{"formula": "Pb2SbAsO4I2", "sg": "No. 38", "xc": "DFT (PBEsol)", "remark": "doubtful: the cell and its end members may not have kept one structure", "mixing energy relative to PbSbO2I and PbAsO2I in the Cmcm structure [meV/atom]": 5.255}